Calculated properties

AuAgFr2Cl6 (100) (#139), 10.9 Å film / HISS / calculated minimum direct energy gap 2.713 eV